r²SCAN+rVV10 predicts that Zn2GeSiAs4 (I-4) has a ρ of 5.07 g/cm³, an E_hull (compound itself excluded from the hull) of 0 meV atom⁻¹ and a cohesion energy of 3.30 eV atom⁻¹.
r2SCAN predicts that NaLu2Au3 (P4/mmm) has a ρ of 12.20 g/cm³, an E_hull (compound itself excluded from the hull) of 60 meV atom⁻¹, a cohesion energy of 4.04 eV atom⁻¹ and a Fermi-level density of states of 0.67 per eV per atom.
r2SCAN gives La2Ir3Pt (R-3m) a ρ of 15.12 g/cm³, a cohesion energy of 6.69 eV atom⁻¹ and a Fermi-level density of states of 0.627 per eV per atom.
r2SCAN gives Hg2BeSnS4 (I-42m) a ρ of 5.79 g/cm³, an E_hull (compound itself excluded from the hull) of 152 meV atom⁻¹ and a cohesion energy of 2.87 eV atom⁻¹.